[HISS] C substituting for O, with F added, near the a-HfO2/a-InGaZnO4 interface, 3.1 Å into the amorphous InGaZnO4 from interface 1 (remark: one site in one model; shallow levels aren't counted; includes a wider rearrangement of the stack): only stable charge state within the gap of amorphous InGaZnO4 = 5 e
[hybrid DFT (HSE06)] C replacing O, with added H, close to the interface of the a-SiO2/a-InGaZnO4 heterostructure, model no. 2, 1.9 Å into the amorphous InGaZnO4 from interface 1 (remark: one site in one model; shallow levels aren't counted; the passivant doesn't stay bonded at the defect; includes a wider rearrangement of the stack; its depth differs with its charge): only stable charge state within the gap of amorphous InGaZnO4 = 7 e